Computed values

orthorhombic Mg2Au2Ga (Immm, #71) (+3% biaxial strain in the (010) plane) was studied in DFT-PBEsol, where its DOS within ~0.2 eV of E_F equals 0.318 states/eV per atom, its total energy per atom referenced to zero strain equals 11.81 meV/atom and its avg. in-plane stress (+ = tension) equals 3.545 GPa.
Within PBEsol+DMFT, TiPt2Al (P4/mmm) (-2% biaxial strain in the (001) plane) is found to have a calculated E_gap of 0.00 eV.
trigonal KGeBiI6 (P312, #149) was studied in DFT-HSE06, where its calculated minimum vertical band gap equals 3.066 eV.
tetragonal CoNi5Si3 (I-4m2, #119) (on the lattice of CoPt5Si3) was studied in DFT-r2SCAN, where its calculated E_gap equals 0.00 eV.
orthorhombic TiFe5B2 (Immm, #71) was studied in PET-OMat-S (machine-learned potential), where its ΔH_f equals -0.26 eV/atom.
monoclinic C6H8As2 (P21/c, #14) was studied in HSE06+D3, where its volumetric mass density equals 2.139 g/cm³, its average nearest-neighbor distance ⟨d_NN⟩ equals 1.226 Å, its unit-cell parameter a equals 4.952 Å, its cell length b equals 5.736 Å, its c equals 13.33 Å and its β angle of the conventional unit cell equals 109.4 °.
tetragonal K2BaTa2O7 (I4/mmm, #139) was studied in HLE17, where its calculated minimum vertical band gap equals 2.543 eV.
tetragonal ordered CdSe0.5Te0.5 (P-4m2, #115) (+3% uniaxial strain along [100]) was studied in CHGNet 0.3.0+D3(BJ) (machine-learned potential), where its frequency of the lowest Γ-point optical mode (negative values denote imaginary frequencies) equals 13.80 cm-1.